HSE06 gives CuGaSe2 (P-4m2) a formation energy per atom of -0.62 eV/atom. Experimentally, CuGaSe2 (I-42d) has a formation enthalpy of -0.8203 eV/atom.

r2SCAN predicts that BaO7Te2Zn (Ama2) has a formation energy per atom of -1.70 eV/atom.

r²SCAN+rVV10 predicts that B2 calcia has a formation energy per atom of -2.83 eV/atom. As measured, CaO (cubic, Fm-3m) has a formation enthalpy of -635.1 kJ/mol (298 K).

r2SCAN gives CuInSe4Si (I-4) a formation energy per atom of -0.54 eV/atom.

r2SCAN predicts that Mg2SnO4 (magnesium orthostannate) (P-3m1) has a formation energy per atom of -2.28 eV/atom.

r2SCAN predicts that LaN3V (P1) has a formation energy per atom of -1.25 eV/atom.

optB86b-vdW predicts that SiTe (silicon monotelluride) (R-3m) has a formation energy per atom of 0.04 eV/atom.

r²SCANh gives Cu2In2SSe3 (C2) a formation energy per atom of -0.63 eV/atom.